DFT results

[DFT (PBEsol)] geikielite (MgTiO3), Mg-site Cu, 1 of 8 replaced: total spin moment per cell = 0.999 Bohr magnetons, maximum local spin moment = 0.598 Bohr magnetons